r2SCAN+rVV10 run on H2S adsorbed on bare rutile TiO2(110), coverage 0.87 per nm², intact finished: Bader charge on the adsorbate (net, positive for electron loss) = 0.10 e, vacuum-level change caused by the adsorbate = -0.43 eV
r2SCAN+rVV10 run on adsorbate-free W(110), S atom (bonded to H and C, and to 2 W of the surface) of intact adsorbed HexSH, adsorbed at a surface density of 0.88 × 10¹⁴ per cm² (remark: at best metastable, as a reacted form is lower) finished: bonded S–H distance = 1.36 Å, bonded S–C distance = 1.84 Å, minimum S–W bond distance to the substrate = 2.42 Å, d_max(S–W_surf) = 2.43 Å, perpendicular height above the outermost heavy atom of the adsorbate-free substrate = 2.0 Å
HSE06 ΔSCF on r2SCAN+rVV10 geometries run on bare MgO(100) surface, surface O atom (bonded to 4 Mg, and to Si of the adsorbate; 0.6 Å above the adsorbate-free surface's top heavy atom) beside intact adsorbed Si2Cl6, adsorbed at a surface density of 0.71 × 10¹⁴ per cm² (remark: its lab check passed, but had no case like this; a bond of the surface opens) finished: oxygen 1s ionisation energy referred to the adsorbate-free surface's vacuum level after calibration against a single measured line = 535.84 eV, O 1s core-level shift with respect to the substrate line = 2.15 eV
HSE run on monoclinic HfO2 in P21/c, interstitial Ni, charge +3, spin 1/2, about C1 symmetry, nucleus: O with 1 Ni at 1.83 Å and 3 Hf at 2.18 to 2.22 Å, 1.83 Å from the atom with the most spin, the lower in isotropic coupling's size of 2 such finished: ¹⁷O principal hyperfine coupling constant (smallest in magnitude) = 4.98 MHz, ¹⁷O A-tensor eigenvalue of intermediate magnitude = -6.14 MHz, ¹⁷O A-tensor eigenvalue of largest magnitude = -11.3 MHz, core correction A1c to the ¹⁷O Fermi-contact hyperfine coupling = -3.30 MHz
RPBE on rescaled r2SCAN geometries run on Ta in Im-3m, free-standing 0.75 nm diameter [111] nanowire, 7 atoms per repeat (remark: functionals differ widely on its moments) finished: max. site magnetic moment = 0.00 Bohr magnetons
rev-vdW-DF2//r2SCAN+rVV10 run on Si(100)-(2×1), with one H on each dimer atom, reaction Si-H* + GeCl4 → Si-GeCl3* + HCl, 1.18 nm² cell (remark: not checked against measurements; other bonds change too) finished: adsorbed-product state energy with respect to the isolated reactants = -0.50 eV, reaction energy including product desorption, relative to the separated reactants = -0.35 eV, energy of desorption of the volatile product = 0.15 eV
RPBE//rev-vdW-DF2 run on decomposition step of surface-bound cyclic CH(CH2CH3)CH2CH2CH2CH2CH2 to cyclic C(CH2CH3)CH2CH2CH2CH2CH2 plus adsorbed H on Ru(10-15) (remark: the reactant is unbound in this method, so this means little) finished: ETS − EIS, with the adsorbed reactant as initial state = 0.97 eV
RPBE on PBEsol geometries run on cubic Mo (molybdenum) in Im-3m, magnesium replacing molybdenum at the pure screw (1/2)⟨111⟩ dislocation, Burgers vector b = 1/2⟨111⟩, ξ = ⟨111⟩, linear defect density of 1 per 8.1 Å (remark: the same calculation in r2SCAN missed its lab check in other metals) finished: segregation energy to the dislocation, sign chosen so that positive means attraction = 0.39 eV
GGA-PBEsol run on SrHg2 in Imma, r2SCAN structure, axes a < b < c finished: areal ballistic conductance for transport normal to the (001) plane = 0.414 ×10¹⁵ S/m², areal ballistic conductance for transport normal to the (100) plane = 0.421 ×10¹⁵ S/m², areal ballistic conductance for transport normal to the (010) plane = 0.396 ×10¹⁵ S/m², areal ballistic conductance for transport normal to the (110) plane = 0.456 ×10¹⁵ S/m², areal ballistic conductance for transport normal to the (101) plane = 0.430 ×10¹⁵ S/m², areal ballistic conductance for transport normal to the (011) plane = 0.448 ×10¹⁵ S/m²
r2SCAN on r2SCAN+rVV10 geometries run on bare RuAl(110) surface, surface Ru atom (bonded to 6 Al and 4 Ru, and to C of the adsorbate; 0.1 Å above the adsorbate-free surface's top heavy atom; one of 2 alike) beside reacted Co(CO)3(NO) (split into C2CoNO3 (on Al and Ru) and CO (on Ru)), adsorbed at a surface density of 1.00 × 10¹⁴ per cm² (remark: other products may be lower) finished: Bader charge on Ru in the ground state = -1.27 e, QTAIM charge of Ru in the presence of the core hole, including the hole's charge = -1.23 e
HSE06 on r2SCAN geometries run on gallium zinc oxide (amorphous, 1 Ga per 5 Zn), O atom (bonded to 1 Ga and 2 Zn at 1.81 to 1.96 Å), melt-quench model no. 1, without defects (remark: such values missed their lab check; a learned potential made the glass; the sign means little, as η is near 1) finished: C_Q(¹⁷O) = -4.82 MHz
r2SCAN with half a core hole run on glassy Ga2O3, O atom (neighbours Ga at 1.83 Å (which has 4 O), Ga at 1.83 Å (4 O), Ga at 2.02 Å (6 O)), melt-quench model no. 1, without defects, 1 eV smearing, energy calibration from the experimental ZnO peak position (remark: not checked against measurements; a learned potential made the glass) finished: X-ray absorption cross-section σ at O K-edge peak 1 of 3 = 1.06 Mb, absolute height of the 2nd of 3 peaks in the oxygen K-edge absorption spectrum = 1.20 Mb, peak absorption cross section σ_peak at the oxygen K edge (3rd peak out of 3) = 0.51 Mb